DFT results

Crystal & System & Functional & Remark & Share of the named motion in the band [%] \\
\hline
hydroxylated wurtzite ZnO(10-10), with 3.0 terminal OH, 3.0 bridging OH and 3.0 H2O per nm² & band of the torsion of OH bonded to Zn (4 modes per cell), 1.3 nm² cell & r2SCAN+rVV10 & - & 75 \\
H/Si(001)-(2×1) & band of the bend of GeH bonded to B, Ge and two Si (2 modes per cell) at the reacting site after the step BH3(g) + H* → BH2* + H2(g) (at a surface Ge atom next to Ge), in-plane cell area of 2.4 nm² & r2SCAN+rVV10 & the product may have lower forms & 69 \\
NH2/OH/NH-terminated amorphous Si2N2O (1.7, 3.4 and 3.4 groups/nm², respectively) & band of the symmetric Si-N stretch of NH bonded to two Si (one mode per cell), in-plane cell area of 1.2 nm² & r2SCAN+rVV10 & one small patch, and a learned potential made the glass; less sure, as it couples to atoms that were held & 37 \\
amorphous SiO2 with 4.1 OH per nm² & band of the rock of CH3 bonded to N (mixed with the antisymmetric N-C stretch of CH3 bonded to N; the 4th highest in wavenumber of 4 such; one mode per cell) at the reacting site after the step O-H* + O-Hf(C5H5)(NMe2)2* → (O)2Hf(C5H5)(NMe2)* + HNMe2 (earlier: HfCp(NMe2)3 binds at O-H and loses NMe2 as HNMe2), 1.5 nm² cell & r2SCAN+rVV10 & one small patch, and a learned potential made the glass; the product may have lower forms & 56 \\
surface-hydroxylated α-Al2O3(0001) with bridge-bonded OH at an areal density of 15.3 nm⁻² & band of the antisymmetric deformation of CH3 bonded to O (mixed with the antisymmetric deformation of CH3 bonded to C; 2 modes per cell) at the reacting site after the step O-H* + Hf(MeCp)2Me(OMe) → O-Hf(MeCp)2(OMe)* + CH4, in-plane cell area of 1.4 nm² & r2SCAN+rVV10 & the product may have lower forms & 57 \\
β-phase Si3N4 (0001) surface with areal densities of 6.0 NH2/nm² and 6.0 NH/nm² & band of the twist of NH2 bonded to two Si (mixed with the Mo-N stretch of N bonded to Mo and Si; one mode per cell) at the reacting site after the step N-H* + MoCl5 → N-MoCl4* + HCl, in-plane cell area of 1.5 nm² & r2SCAN+rVV10 & the product may have lower forms & 41 \\
hydroxyl-terminated monoclinic HfO2(-111) with 2.3 terminal and 2.3 bridged OH per nm² plus 2.3 coadsorbed H2O per nm² & band of the wag of OH2 bonded to Hf (mixed with the rock of OH2 bonded to Hf; the higher in wavenumber of 2 such; 3 modes per cell), in-plane cell area of 1.3 nm² & r2SCAN+rVV10 & - & 48 \\
hydroxylated (111) surface of bixbyite In2O3 with a bridging OH density of 3.4 nm⁻² & band of the symmetric Hf-Cl stretch of Cl bonded to Hf (one mode per cell) at the reacting site after the step O-H* + HfCl4 → O-HfCl3* + HCl, in-plane cell area of 1.8 nm² & r2SCAN+rVV10 & the product may have lower forms; less sure, as it couples to atoms that were held & 55 \\
(3 NH2 + NH3)/AlN(0001) with one adsorbate atop every surface Al & band of the torsion of NH2 bonded to Al (mixed with the wag of NH2 bonded to Al; the lower in wavenumber of 2 such; one mode per cell), in-plane cell area of 1.0 nm² & r2SCAN+rVV10 & the slab has an unscreened polarization field & 57 \\
bare Ru(0001) & band of the rock of CH3 bonded to C (2 modes per cell) at the reacting site before the step Et* + H* → C2H6 (earlier: C2H6 dissociates at a bond to H), 1.0 nm² cell & r2SCAN+rVV10 & - & 74 \\
Ge(100)-(2×1) surface made up of H–Ge–Ge–OH dimers with all OH groups on one side of the row & band of the torsion of OH bonded to Ge (one mode per cell) at the reacting site after the step O-H* + HfCl4 → O-HfCl3* + HCl, in-plane cell area of 1.3 nm² & r2SCAN+rVV10 & the product may have lower forms & 73 \\
TiN(111), with a full layer of NH in the places of the next N & band of the antisymmetric Ti-N stretch of NH bonded to three Ti (mixed with the skeletal bend at NH bonded to three Ti; 6 modes per cell), in-plane cell area of 0.9 nm² & r2SCAN+rVV10 & an idealized termination; less sure, as it couples to atoms that were held & 52 \\
(3 NH2 + NH3)/GaN(0001) with one adsorbate atop every surface Ga & band of the rock of NH3 bonded to Ga (mixed with the rock of NH2 bonded to Ga; wag of NH2 bonded to Ga; the lower in wavenumber of 2 such; 5 modes per cell), in-plane cell area of 1.0 nm² & r2SCAN+rVV10 & the slab has an unscreened polarization field & 53 \\